Computed values

crystal & case & functional & remark & thermodynamic threshold (T = 0 K) [eV] \\
\hline
gas-phase dissociative ionization e⁻ + Nb(NtBu)(NEt2)3 → Nb(NtBu)(NEt2)2⁺ (rearranged) + NEt2 + 2 e⁻ & - & r2SCAN-D4//ωB97X-D3(BJ) & not checked against measurements & 8.76 \\
gas-phase dissociative electron attachment e⁻ + EtCHO → CH2CH2CHO + H⁻ & parent molecule: propanal & CCSD(T)//ωB97X-D3(BJ) & not checked against measurements & 3.59 \\
dissociative electron attachment to gas-phase CrOCl$_4$ yielding CrOCl$_3$⁻ + Cl & - & ωB97M-V//ωB97X-D3(BJ) & not checked against measurements; far from the other functionals; spin-contaminated & -4.06 \\
the gas-phase dissociative ionization e⁻ + FeCl2(CO)4 → FeCl(CO)4 + Cl⁺ + 2 e⁻ & - & B2GP-PLYP-D3(BJ)//ωB97X-D3(BJ) & not checked against measurements; the double hybrid and the other functionals disagree & 14.57 \\
the gas-phase dissociative ionization e⁻ + GeFCl3 → GeFCl2 + Cl⁺ + 2 e⁻ & - & r2SCAN-D4//ωB97X-D3(BJ) & not checked against measurements & 16.80 \\
gas-phase dissociative electron attachment e⁻ + Ga(CH2Ph)Cl2 → Ga(CH2Ph)Cl + Cl⁻ & - & B2GP-PLYP-D3(BJ)//ωB97X-D3(BJ) & not checked against measurements & 0.76 \\
Cl⁻ production by DEA to gas-phase GeCl$_3$(NH$_2$) with GeCl$_2$(NH$_2$) as the neutral fragment & - & PBE0-D3(BJ)//ωB97X-D3(BJ) & not checked against measurements & 0.27 \\
gas-phase ion-pair formation e⁻ + RhCp(CNMe) → RhCp⁺ + CNMe⁻ (as loosely held pieces) + e⁻ & CNMe: methyl isocyanide & r2SCAN-D4//ωB97X-D3(BJ) & not checked against measurements; a ground state's spin is unsure & 8.85 \\